Q: What does PBEsol give for tetragonal Li2In3 (space group P4/m)?
A: The magnetic moment per atom is 0.00 μ_B/atom.

Q: What does PBEsol+U+V (U and V by linear response) give for monoclinic AgVF7 (space group P21) (element: Ag)?
A: The largest atomic magnetic moment from PBEsol+U+V is 0.54 μ_B.

Q: What does r²SCAN give for Mg3TiO4 (space group P2/c)?
A: The D_calc is 3.99 g/cm³, the energy relative to competing phases is 137 meV atom⁻¹ and the atomisation energy per atom is 5.44 eV atom⁻¹.

Q: What does PBE give for rhombohedral Eu2Co6Be9Si2 (space group R-3m)?
A: The D_calc is 6.07 g/cm³, the energy relative to competing phases is 304 meV atom⁻¹, the atomisation energy per atom is 4.10 eV atom⁻¹ and the Fermi-level density of states is 0.90 per eV per atom.

Task: estimate the r²SCAN result for Ho2NiPt7 (space group I4/mmm).
Answer: formation energy -0.90 eV atom⁻¹

Task: estimate the r²SCAN result for hexagonal Sc5Si3 (space group P63/mcm).
Answer: magnetic moment per atom 0.00 μ_B/atom

Q: What does HSE06 give for YAlO3 (space group I4/mcm)?
A: The calculated band gap is 5.25 eV.

Task: estimate the HSE06+D3 result for monoclinic Hg3S2 (space group C2/m).
Answer: formation energy -0.16 eV atom⁻¹

Q: What does r²SCAN+U+rVV10 give for monoclinic ZnMnWBr7 (space group C2/m) (remark: the magnetic order is undecided)?
A: The maximum atomic magnetic moment μ_max is 4.54 μ_B, the μ_0M_s is 0.20 T and the min(E_non-FM) − EFM is -135.7 meV per magnetic atom.

Task: estimate the r²SCAN result for monoclinic Ni7Ti2O11 (space group C2/m).
Answer: formation energy -1.78 eV atom⁻¹

Q: What does r²SCAN give for cubic RbCl3 (space group Pm-3n)?
A: The magnetic moment per atom is 0.00 μ_B/atom.

Q: What does HSE06 give for orthorhombic K2Ni3Se4 (space group Fmmm)?
A: The calculated band gap is 1.61 eV.